Calculated properties

Formula & Space group & System & Method & Remark & Result & experiment \\
\hline
monoclinic Ag4Ge2HgS7 & No. 9 & copper-on-silver substitution (site 2 of 4), 1-in-8 replacement & WC & - & computed largest spacing between adjacent energy levels near the Fermi level 0.472 eV; computed gap between the highest occupied and lowest unoccupied levels 0.472 eV & - \\
monoclinic AlAs5In4 & No. 8 & neutral aluminum-on-indium antisite defect (site 1 of 2), 30 atoms/cell & r²SCAN & - & computed largest spacing between adjacent energy levels near the Fermi level 0.562 eV; computed gap between the highest occupied and lowest unoccupied levels 0.562 eV & - \\
tetragonal CsNaSe & No. 129 & neutral missing sodium atom, 24 atoms/cell & HSE & - & computed largest spacing between adjacent energy levels near the Fermi level 2.792 eV; computed gap between the highest occupied and lowest unoccupied levels 0.000 eV; M_tot per cell 1 Bohr magnetons; maximum spin magnetic moment on a single atom 0.139 Bohr magnetons & - \\
rhombohedral Ga7Te10 & No. 155 & neutral missing tellurium atom (site 1 of 5), 34 atoms/cell & HSE06@PBE & - & computed largest spacing between adjacent energy levels near the Fermi level 0.935 eV; computed gap between the highest occupied and lowest unoccupied levels 0.935 eV & - \\
MgZn3Se4 & P-43m & - & HSE & - & computed largest spacing between adjacent energy levels near the Fermi level 2.647 eV; computed gap between the highest occupied and lowest unoccupied levels 2.647 eV & - \\
Sn2OF5 & C2/m & - & r²SCAN & - & computed largest spacing between adjacent energy levels near the Fermi level 2.544 eV; computed gap between the highest occupied and lowest unoccupied levels 2.544 eV & - \\
gamma-O2Te & - & selenium-on-oxygen substitution (next to 1 Te), 1-in-16 replacement & PBEsol+D3(BJ) & - & computed largest spacing between adjacent energy levels near the Fermi level 2.434 eV; computed gap between the highest occupied and lowest unoccupied levels 2.434 eV & undoped O2Te (α, P41212): optical gap 3.75 eV \\
triclinic AlIn5NP5 & No. 1 & - & HSE & - & computed largest spacing between adjacent energy levels near the Fermi level 0.215 eV; computed gap between the highest occupied and lowest unoccupied levels 0.215 eV & - \\
thortveitite (O7Sc2Si2) & - & selenium-on-silicon substitution, 1-in-8 replacement & EV93 & - & computed largest spacing between adjacent energy levels near the Fermi level 3.354 eV; computed gap between the highest occupied and lowest unoccupied levels 3.354 eV & - \\
tetragonal AgAlCd2Te4 & No. 121 & bismuth-on-tellurium substitution, 1-in-16 replacement & HSE & - & computed largest spacing between adjacent energy levels near the Fermi level 0.638 eV; computed gap between the highest occupied and lowest unoccupied levels 0.219 eV; M_tot per cell 1 Bohr magnetons; maximum spin magnetic moment on a single atom 0.293 Bohr magnetons & - \\
tetragonal Al2GaInN4 & No. 112 & - & HISS & - & computed largest spacing between adjacent energy levels near the Fermi level 4.314 eV; computed gap between the highest occupied and lowest unoccupied levels 4.314 eV & - \\
orthorhombic O3SnSr & No. 62 & silver-on-strontium substitution, 1-in-8 replacement & HSE & - & computed largest spacing between adjacent energy levels near the Fermi level 1.965 eV; computed gap between the highest occupied and lowest unoccupied levels 1.329 eV; M_tot per cell 1 Bohr magnetons; maximum spin magnetic moment on a single atom 0.409 Bohr magnetons & undoped O3SnSr (perovskite, Pnma): optical gap 4.06 eV \\
trigonal Al5N6Sc & No. 156 & neutral missing nitrogen atom (site 2 of 6), 48 atoms/cell & r²SCAN & - & computed largest spacing between adjacent energy levels near the Fermi level 1.201 eV; computed gap between the highest occupied and lowest unoccupied levels 0.336 eV & - \\
monoclinic As4Ga3In2P & No. 8 & neutral missing indium atom, 30 atoms/cell & r²SCAN & - & computed largest spacing between adjacent energy levels near the Fermi level 0.549 eV; computed gap between the highest occupied and lowest unoccupied levels 0.000 eV & - \\
triclinic AsGa2In2P3 & No. 1 & neutral missing gallium atom (site 4 of 4), 32 atoms/cell & CAM-B3LYP & doubtful: the moment doesn't fit the electron count, so bands are partly filled on this k-mesh & computed largest spacing between adjacent energy levels near the Fermi level 0.421 eV; computed gap between the highest occupied and lowest unoccupied levels 0.000 eV; M_tot per cell 1.5 Bohr magnetons; maximum spin magnetic moment on a single atom 0.477 Bohr magnetons & - \\
monoclinic Ga4GeN6Zn & No. 8 & - & HSE & - & computed largest spacing between adjacent energy levels near the Fermi level 2.682 eV; computed gap between the highest occupied and lowest unoccupied levels 2.682 eV & - \\
Ga4Al4P7As & Cm & C substituting for P (site 6 of 7), 1 in 21 & r²SCAN & - & computed largest spacing between adjacent energy levels near the Fermi level 1.710 eV; computed gap between the highest occupied and lowest unoccupied levels 0.000 eV & - \\
cubic Cl3CsMn & No. 221 & neutral chlorine-on-manganese antisite defect, 30 atoms/cell & GGA-PBEsol & - & computed largest spacing between adjacent energy levels near the Fermi level 0.989 eV; computed gap between the highest occupied and lowest unoccupied levels 0.000 eV & - \\
BaSrZnAs2 & Cmc21 & Sb substituting for Zn, 1 in 6 & HSE & - & computed largest spacing between adjacent energy levels near the Fermi level 0.690 eV; computed gap between the highest occupied and lowest unoccupied levels 0.000 eV & - \\
In4Ga2Te3Se3 & P3m1 & neutral Ga-on-Se antisite (site 2 of 3), 36-atom cell & HSE06+D3(BJ) & doubtful: a hybrid seldom loses a moment, so this one has probably kept a false state from its start & computed largest spacing between adjacent energy levels near the Fermi level 0.937 eV; computed gap between the highest occupied and lowest unoccupied levels 0.000 eV; M_tot per cell 0.000 Bohr magnetons; maximum spin magnetic moment on a single atom 0.000 Bohr magnetons & - \\
tetragonal B2Cu2O6Sr & No. 140 & - & HSE & not the ground state; doubtful & computed largest spacing between adjacent energy levels near the Fermi level 3.360 eV & - \\
monoclinic CdHg2Se2Te & No. 8 & sulfur-on-tellurium substitution, 1-in-6 replacement & HSE & - & computed largest spacing between adjacent energy levels near the Fermi level 0.417 eV; computed gap between the highest occupied and lowest unoccupied levels 0.417 eV & - \\
tetragonal AgInMg2S4 & No. 121 & gallium-on-magnesium substitution, 1-in-10 replacement & r2SCANh & - & computed largest spacing between adjacent energy levels near the Fermi level 2.061 eV; maximum spin magnetic moment on a single atom 0.118 Bohr magnetons & - \\
Be2Cl3I & Cm & neutral Cl vacancy (site 1 of 3), 36-atom cell & HSE06+D3 & - & computed largest spacing between adjacent energy levels near the Fermi level 2.701 eV; computed gap between the highest occupied and lowest unoccupied levels 2.701 eV; M_tot per cell 1 Bohr magnetons; maximum spin magnetic moment on a single atom 0.173 Bohr magnetons & - \\